DFT results

PBE predicts that rhombohedral Mg5PdO4 (space group R-3m) has a ΔH_f of -2.19 eV/atom.

r²SCAN gives Ba2FeReO6 (space group Fm-3m) a ΔH_f of -2.41 eV/atom.

r²SCAN predicts that orthorhombic MnFeCoGe2 (space group Pmma) has a ΔH_f of -0.08 eV/atom.

PBE predicts that tetragonal SrBeF4 (strontium fluoroberyllate) (space group I4_1/a) has a ΔH_f of -3.61 eV/atom.

r²SCAN predicts that La2CoSi3 (space group P6/mmm) has a ΔH_f of -0.74 eV/atom.

r²SCAN predicts that hexagonal OsIrB2 (space group P-6m2) has a ΔH_f of -0.22 eV/atom.

r2SCAN+rVV10 predicts that Cs2RbBiCl6 (space group Fm-3m) has a ΔH_f of -1.91 eV/atom.

r²SCAN gives hexagonal NaRh3B2 (space group P6/mmm) a ΔH_f of -0.41 eV/atom.

r2SCAN+D4 predicts that PCl5 (space group C2/m) has a ΔH_f of -0.80 eV/atom. Measurements on PCl5 (P4/n) find a formation enthalpy of -106 kcal/mol (relative to white phosphorus).

HSEsol gives orthorhombic Si2As2Se7 (space group Imm2) a ΔH_f of -0.28 eV/atom.

r2SCAN+rVV10 gives orthorhombic PbCl2 (lead(II) chloride) (space group Pca2_1) a ΔH_f of -1.44 eV/atom. In the lab, PbCl2 (C23, Pnma) shows a formation enthalpy of -359.1 kJ/mol (298 K).

r²SCAN gives monoclinic Ca2(OH)4·3H2O (space group C2) a ΔH_f of -1.54 eV/atom.

r2SCAN+rVV10 predicts that trigonal Mn2BiSb (space group P-3m1) has a ΔH_f of -0.14 eV/atom.

r2SCAN+rVV10 gives orthorhombic Fr3AlCl6 (space group Pbcm) a ΔH_f of -2.17 eV/atom.

r²SCAN gives orthorhombic Na2HgO2 (space group Fddd) a ΔH_f of -1.15 eV/atom.

HSEsol predicts that tetragonal ZnTe (zinc telluride) (space group P4_2/mnm) has a ΔH_f of -0.52 eV/atom. Experiment gives ZnTe (zincblende, F-43m) a formation enthalpy of -119.2 kJ/mol, or -0.6177 eV/atom (298 K).

r²SCAN gives cubic CsKPd2F6 (space group Fm-3m) a ΔH_f of -2.13 eV/atom.

r2SCAN+U+rVV10 gives tetragonal BeMnO2 (space group P-4m2) a ΔH_f of -2.36 eV/atom.

r2SCAN+rVV10 gives orthorhombic BaSrHf2Te6 (space group Pmn2_1) a ΔH_f of -1.36 eV/atom.

r²SCAN gives triclinic CsRbNaAs7 (space group P1) a ΔH_f of -0.39 eV/atom.

r²SCAN gives hexagonal MgAu2Ga (space group P6_3/mmc) a ΔH_f of -0.44 eV/atom.

r2SCAN+rVV10 predicts that LiSiAsTe (space group Pca21) has a ΔH_f of -0.47 eV/atom.

r2SCAN+U gives monoclinic YCrAc2O6 (space group P2_1/c) a ΔH_f of -3.48 eV/atom.

r²SCAN predicts that orthorhombic HfZr2Ir3Sb3 (space group Imm2) has a ΔH_f of -1.09 eV/atom.

r²SCAN gives rhombohedral Cs2Cu3O4 (space group R-3m) a ΔH_f of -0.99 eV/atom.

r²SCAN gives tetragonal Cu2ScF7 (space group I4/mmm) a ΔH_f of -2.63 eV/atom.

r2SCAN+U gives rhombohedral TlFeO2 (space group R32) a ΔH_f of -1.35 eV/atom.

r²SCAN gives monoclinic Zn3Sn3As2P4 (space group Cm) a ΔH_f of -0.22 eV/atom.

r2SCAN+D3 predicts that trigonal CaCl2·6H2O (space group P321) has a ΔH_f of -1.33 eV/atom. In experiments on it, the formation enthalpy is -623.15 kcal/mol for CaCl2(H2O)6 (single crystal, 298 K).

r²SCAN predicts that monoclinic NiTeS (space group C2/m) has a ΔH_f of -0.27 eV/atom.

r2SCAN+U gives monoclinic Bi2AlCrO6 (space group Pc) a ΔH_f of -2.10 eV/atom.

r²SCAN predicts that orthorhombic RbNbB2O6 (space group Pmn2_1) has a ΔH_f of -2.70 eV/atom.